First-principles data

crystal; space group; system; theory; remark; result
Ba2Bi2O2Te3; C2/m; -; r2SCANh; without LO-TO splitting; top zone-centre optical mode 523 1/cm
ScAlCO; R-3m; temperature: 300, grain: 20; Boltzmann equation in the hybrid HSE06; -; "average lattice thermal conductivity at 300 K from the Boltzmann transport equation (HSE06) 19.74 W/(m·K); lattice thermal conductivity along the least conductive direction at 300 K (BTE, HSE06) 17.68 W/(m·K); max/min LTC anisotropy at 300 K (DFT-HSE06 + BTE) 1.17; mean ratio of phonon linewidth to phonon frequency at 300 K from the Boltzmann equation with HSE06 force constants 1.24 %; ratio of coherences' conductivity κC to total lattice thermal conductivity at 300 K (Boltzmann equation, HSE06) 1.42 %; directionally averaged HSE06 κL at 300 K with 20 nm grains 7.01 W/(m·K)"
Ti5Sn3; P6_3/mcm; (11-22) face; DFT (r2SCAN); -; surface energy σ 1.57 J m⁻²
Zr5InPb3; P6_3/mcm; -; the bands' velocities (r2SCAN, with PBEsol's spin-orbit correction); -; r²SCAN intraband plasma frequency with spin-orbit coupling correction, if any 2.43 eV
HgBeTe2; I-42d; temperature: 300; Boltzmann equation in the hybrid HSE06; -; "average lattice thermal conductivity at 300 K from the Boltzmann transport equation (HSE06) 2.31 W/(m·K); lattice thermal conductivity along the least conductive direction at 300 K (BTE, HSE06) 2.17 W/(m·K); max/min LTC anisotropy at 300 K (DFT-HSE06 + BTE) 1.10; mean ratio of phonon linewidth to phonon frequency at 300 K from the Boltzmann equation with HSE06 force constants 1.87 %"
NaCuGe; I4/mmm; -; DFT (r2SCAN); -; r2SCAN electron-phonon resistivity at 300 K in the lowest-resistivity direction, including any SOC correction 8.94 uOhm cm
Y4Te2SeS4; C2/m; -; Boltzmann equation in r2SCAN+rVV10; -; "coherence fraction κC/(κP + κC) at 300 K from r2SCAN BTE calculations 5.61 %; anisotropy factor κ_lat(max)/κ_lat(min) at T = 300 K from the BTE with the r2SCAN meta-GGA 1.22; κ_lat along the lowest-conductivity axis (T = 300 K, BTE, r²SCAN) 2.68 W/(m·K); mean fractional phonon linewidth at T = 300 K from r²SCAN Boltzmann transport calculations 1.64 %; average κ_lat (r2SCAN+vdW, 300 K) 2.97 W/(m·K)"
elpasolite Rb2NaGaF6; -; -; Boltzmann equation in the hybrid HSE06; -; "ratio of coherences' conductivity κC to total lattice thermal conductivity at 300 K (Boltzmann equation, HSE06) 11.00 %; max/min LTC anisotropy at 300 K (DFT-HSE06 + BTE) 1.00; lattice thermal conductivity along the least conductive direction at 300 K (BTE, HSE06) 2.02 W/(m·K); mean ratio of phonon linewidth to phonon frequency at 300 K from the Boltzmann equation with HSE06 force constants 5.70 %; average lattice thermal conductivity at 300 K (HSE06) 2 W/(m·K)"
ordered MgGe0.5Si0.5N2; Pmn2_1; -; phonons at Γ and the response to a field (r2SCAN); -; "total (electronic + ionic) dielectric constant passed to AMSET 8.5; effective polar phonon frequency in energy units 97 meV"
InAl2N3; Cmc2_1; -; G0W0@r2SCAN, before the exciton; -; one-shot GW bandgap before subtracting the exciton binding energy 3.96 eV
Fe5Ga2Si; R-3m; double counting: fixed, bands: r2scan, kelvin: 600; r2SCAN+DMFT at 600 K with a fixed double counting; sensitive to the assumed scattering; paramagnetic-state power factor at 600 K from dynamical mean-field theory 4.0 μW/(cm K²)
Hf2NbSn; Cmcm; (010) surface; DFT (r2SCAN); -; surface energy σ 1.68 J m⁻²
CrSi2-type TaGe2; -; -; DFT (PBEsol); -; formation energy -0.32 eV/atom
Fe2AlB2 MAB phase; -; -; DFT (PBEsol); -; "mean current spin polarization ⟨P⟩ (e-ph scattering only) 81 %; largest phonon-limited transport spin polarisation along any direction 84 %; absolute value of the average spin polarisation of the phonon-limited current 81 %; phonon-limited resistivity along the most conductive direction at 300 K 26.48 uOhm cm"
1T-Li2NiO2; -; (0001) face; r2SCAN+U; -; ionisation energy 3.29 eV
NaCo2(SeO4)2(OH)·H2O; Cm; -; r2SCAN+U; -; net magnetic moment μ 0.00 μB/atom